(111) face of bare aluminum, ordered monolayer of the alcohol C4H10O (R-OH → RO* + ½ H2, R = butyl), packing density 4.84 molecules/nm², 1 per supercell
functional: BEEF-vdW on rev-vdW-DF2 geometries
remark: this kind of calculation missed its lab check; such changes were mostly too negative; a thicker slab binds a little more weakly
work function change upon coating: -1.60 eV

Ta3N5 with an amorphous structure, reaction Ta-N + H2 → Ta-H + H-N of one molecule with one Ta-N bond, attack on the Ta of one TaN6 unit, at a 2.2 Å bond selected for a low-lying TS and product, leaving N shared by 3 Ta at 94° and 172° to that bond
functional: r²SCAN+rVV10
remark: not checked against measurements; a learned potential made the glass; the search is unsure in glasses with a metal
insertion energy of the intact molecule from the gas phase to a site beside the bond in the empty glass: 0.47 eV

vanadium nitride (space group #187), Ca diffusing by the vacancy mechanism, on the V sublattice, in a pair with one V vacancy
functional: RPBE on r²SCAN geometries
remark: the same calculation in r2SCAN missed its lab check; a structure wasn't relaxed in its final electronic state
Ea for diffusion at constant cv: 1.67 eV

GeSe2 with an amorphous structure, one CO molecule
functional: r²SCAN+rVV10
remark: not checked against measurements; a learned potential made the glass; in some cells a lower path may be missing, or counted from a lower form of the glass, or one of the path's saddles is unconfirmed, so the barrier may be too low, or what the saddle joins is unconfirmed, or the top is approximate, as no saddle converged
energy barrier for diffusion along the easiest path through the glass (highest point minus lowest-energy site, median of 5 supercells): 0.76 eV
ZPE-corrected Ea for diffusion (energy maximum on the lowest-barrier route through the amorphous solid, relative to the deepest site, median of 5 cells): 0.76 eV

amorphous SiO2 with 4.1 × 10¹⁴ OH groups/cm², reaction O-H* + O-Ti(OEt)3* → (O)2Ti(OEt)2* + EtOH (later ligand exchange; following O-H* + Ti(OEt)4 → O-Ti(OEt)3* + EtOH; the grafted Ti is bonded to one O of the surface), in-plane supercell area of 1.45 nm²
functional: RPBE//r²SCAN+rVV10
remark: r2SCAN+rVV10 missed its lab check on barriers; may be largely strain; one patch of a glass that a learned potential made
activation energy: 1.12 eV
transition-state energy relative to the adsorbed products: 0.55 eV
overall energy barrier including desorption (largest rise from any state to a subsequent one): 1.12 eV

copper dialuminide (space group #140), randomly placed Ga atoms on Al sites, concentration 9% on the aluminum sublattice, 6.2 per 100 sites overall, frozen ions, orientationally averaged
functional: PBEsol + Kubo-Greenwood
remark: the extrapolation to zero broadening is over 20% unsure; may be somewhat high, as the method gives the perfect crystal a resistivity too
ρ0: 2.2 micro-ohm cm
ratio of residual resistivity ρ0 to defect content: 0.36 μΩ cm per % of sites

4H-silicon carbide, B(Si)–P(Si), 4H polytype, charge 0, Cs symmetry, local vibrational mode: the highest of 3 found about its light atoms, mostly of atoms other than the defect's P and B, in a phonon gap
functional: r2SCAN
remark: its lab check passed, but had no case like this; the defect has a further local mode, which wasn't calculated
harmonic frequency: 721 cm-1

reaction of GeH3F with HF to form GeH2F2 and H2 in the gas phase
functional: transition-state theory with Eckart tunneling on PBE0-D3(BJ)//ωB97X-D3(BJ)
remark: the same calculation in ωB97M-V missed its lab check on rates
base-10 logarithm of the limiting high-pressure rate constant k∞ in cm³ molecule⁻¹ s⁻¹ at 100 °C: -29.4
base-10 logarithm of the limiting high-pressure rate constant k∞ in cm³ molecule⁻¹ s⁻¹ at 200 °C: -25.8
base-10 logarithm of the limiting high-pressure rate constant k∞ in cm³ molecule⁻¹ s⁻¹ at 300 °C: -23.5
base-10 logarithm of the limiting high-pressure rate constant k∞ in cm³ molecule⁻¹ s⁻¹ at 400 °C: -21.8

B out-diffusion at the Si/Ti-terminated Ti5Si3(0001) surface, 2.1 B/nm², most stable site at 2.15–4.3 Å depth → most stable site at depth ≤ 2.15 Å
functional: BEEF-vdW + harmonic transition-state theory on rescaled rev-vdW-DF2 geometries and vibrations
remark: not checked against measurements
log₁₀ rate constant (s⁻¹) at 200 °C: -20.0
log₁₀ rate constant (s⁻¹) at 300 °C: -14.2
log₁₀ rate constant (s⁻¹) at 400 °C: -10.1

the reaction SiH3N(CH3)2* → SiH2N(CH3)2* + H* on Co/Si-terminated CoSi2(110)
functional: harmonic transition-state theory on RPBE//rev-vdW-DF2
remark: an adsorbed state has a lower form, perhaps behind a barrier; it probably has a faster way to split; DFT didn't follow the whole path; the reactant is unbound in this method, so this means little
log10 k_fwd (s⁻¹) at 200 °C: 11.6
log10 k_fwd (s⁻¹) at 300 °C: 11.7
log10 k_fwd (s⁻¹) at 400 °C: 11.7

gaseous Ge(vinyl)2, name: divinylgermanium
functional: G0W0@ωB97X-D3(BJ)//ωB97X-D3(BJ)
binding energy of occupied level 1, counted from the highest, with levels of like energy grouped: 8.5 eV
binding energy of occupied level 2, counted from the highest, with levels of like energy grouped: 10.2 eV
binding energy of occupied level 3, counted from the highest, with levels of like energy grouped: 10.4 eV
binding energy of occupied level 4, counted from the highest, with levels of like energy grouped: 10.7 eV
binding energy of occupied level 5, counted from the highest, with levels of like energy grouped: 13.6 eV
binding energy of occupied level 6, counted from the highest, with levels of like energy grouped: 13.7 eV

iron platinum(0 0 1) surface (space group #123), L1₀, 18.6 Å slab relaxed in a 1×1 surface cell, cleaved between planes 1.86 Å apart, Fe-terminated on one face and Pt-terminated on the other
functional: PBEsol
work function Φ (on the side cut with Fe outermost): 4.56 eV
work function Φ (on the side cut with Pt outermost): 5.27 eV

2H-molybdenum disulfide (space group #194), C(S)–Se(S), 2H polytype, at the measured lattice, charge 0, C3v symmetry, local vibrational mode: the highest of 3, 2-fold degenerate
functional: PBEsol
harmonic frequency: 627 cm-1

hydroxylated α-Al2O3(0001), with 15.3 bridging OH per nm², band of the antisymmetric C-H stretch of CH3 bonded to Si (4 modes per cell) at the reacting site before the step O-H* + O-SiMe2(NMe2)* → (O)2SiMe2* + HNMe2 (earlier: SiMe2(NMe2)2 binds at O-H and loses NMe2 as HNMe2), 1.4 nm² cell
functional: rev-vdW-DF2
remark: such values missed their lab check in r2SCAN+rVV10
intensity-weighted mean harmonic frequency: 3000 cm-1

In dissolved interstitially in a-SiCN:H with 21% H, averaged over the lowest-energy site in each cell
functional: DD-PBE0 on r²SCAN geometries
remark: not checked against measurements; the glass is a bond-switching model; the guest binds to a flaw of the glass in some cells
E(3+/+) - E_VBM: 0.98 eV

polar orthorhombic (Pca21) HfO2 with Sr on 3.12% of the cation sites and Mo on 3.12% of the cation sites, stress-free, one quasi-random Hf30SrMoO64 cell
functional: r2SCAN
remark: not checked against measurements
lattice parameter a: 5.266 Å
b-axis lattice parameter: 5.045 Å
unit-cell dimension along the c axis: 5.077 Å